Calculated properties

amorphous In-Ga-O with In:Ga = 1:5, O atom (bonded to 1 In and 2 Ga; 2.14 Å from the defect) at an O vacancy (charge +2; the missing O was bonded to 3 Ga; nearest metals Ga at 2.0 Å, Ga at 2.1 Å, Ga at 2.5 Å, In at 3.0 Å and Ga at 3.3 Å) / LAK on r²SCAN geometries (remark: such values missed their lab check; a learned potential made the glass) / ¹⁷O NMR quadrupolar coupling parameter C_Q 5.33 MHz
underdense amorphous InGaZnO₄ of density 5.53 g/cm³, O atom (bonded to 1 In, 1 Ga and 1 Zn; to 2 Ga and 3 Zn without the defect; 3.44 Å from the defect) at interstitial H (charge -1; as a hydroxyl; nearest metals Ga at 2.4 Å, Zn at 2.5 Å, Zn at 2.5 Å, Zn at 2.9 Å and Ga at 3.1 Å) / LAK on r²SCAN geometries (remark: such values missed their lab check; a learned potential made the glass; it may ionize in a larger cell; metals trap two of the electrons, and in HSE06 such forms are almost never as stable as charge +1; includes a lasting rearrangement of the glass) / ¹⁷O NMR quadrupolar coupling parameter C_Q -2.76 MHz
amorphous In-Ga-Zn oxide (In:Ga:Zn = 1:2:1), O atom (bonded to 3 Ga; 3.54 Å from the defect) at an O vacancy holding one H (charge -1; as H on metal; the missing O was bonded to 2 In and 1 Ga; nearest metals Ga at 1.6 Å, In at 1.9 Å, In at 2.3 Å, In at 3.2 Å and Zn at 3.3 Å) / LAK on r²SCAN geometries (remark: such values missed their lab check; a learned potential made the glass; metals trap two of the electrons, and in HSE06 such forms are almost never as stable as charge +1) / ¹⁷O NMR quadrupolar coupling parameter C_Q 5.17 MHz
a-In–Ga–Zn–O with cation ratio In:Ga:Zn = 1:1:4, O atom (bonded to 1 In, 1 Ga and 1 Zn at 1.84 to 2.13 Å), sample 4, generated by quenching, no defect introduced / LAK on r²SCAN geometries (remark: such values missed their lab check; a learned potential made the glass) / ¹⁷O NMR quadrupolar coupling parameter C_Q 4.81 MHz
a-In–Ga–Zn–O with cation ratio In:Ga:Zn = 4:1:1, O atom (bonded to 1 In, 1 Ga and 1 Zn at 1.89 to 2.09 Å), sample 1, generated by quenching, no defect introduced / LAK on r²SCAN geometries (remark: such values missed their lab check; a learned potential made the glass) / ¹⁷O NMR quadrupolar coupling parameter C_Q 4.20 MHz
a-In–Ga–Zn–O with cation ratio In:Ga:Zn = 2:1:2, O atom (bonded to 1 In, 2 Ga and 1 Zn at 1.89 to 2.46 Å), sample 4, generated by quenching, no defect introduced / DFT (r2SCAN) (remark: such values missed their lab check; a learned potential made the glass) / ¹⁷O NMR quadrupolar coupling parameter C_Q 3.74 MHz / η_Q 0.75
a-In–Ga–Zn–O with cation ratio In:Ga:Zn = 3:1:1, O atom (bonded to 2 Ga and 1 Zn; 3.70 Å from the defect) at interstitial H (charge -1; as a hydroxyl; nearest metals Ga at 2.5 Å, In at 2.7 Å, In at 3.0 Å, In at 3.0 Å and In at 3.3 Å) / DFT (r2SCAN) (remark: such values missed their lab check; a learned potential made the glass; it may ionize in a larger cell; metals trap two of the electrons, and in HSE06 such forms are almost never as stable as charge +1; includes a lasting rearrangement of the glass) / ¹⁷O NMR quadrupolar coupling parameter C_Q 4.86 MHz / η_Q 0.46
a-In–Ga–Zn–O with cation ratio In:Ga:Zn = 1:4:1, O atom (bonded to 1 In and 2 Ga; 2.71 Å from the defect) at interstitial H (charge -1; as H on metal; nearest metals Ga at 1.6 Å, Zn at 2.5 Å, Ga at 2.7 Å, In at 2.9 Å and In at 3.3 Å) / LAK on r²SCAN geometries (remark: such values missed their lab check; a learned potential made the glass; usually not the lowest form at this charge) / ¹⁷O NMR quadrupolar coupling parameter C_Q 5.49 MHz